Ir(Me-amd)(CO) adsorbed on Si-terminated IrSi(011) (axes b < a < c), Me-amd: N,N'-dimethylacetamidinate by rev-vdW-DF2 → smallest bond length between Ir of the adsorbate and Si of the surface 2.36 angstrom, minimum Ir(ads)-Ir(surf) bond distance 2.73 angstrom, smallest bond length between N of the adsorbate and Si of the surface 1.82 angstrom, d(Ir–N) in the adsorbate 2.14 angstrom, maximum C-N bond length within the adsorbate 1.47 angstrom, d(C–C) in the adsorbate 1.50 angstrom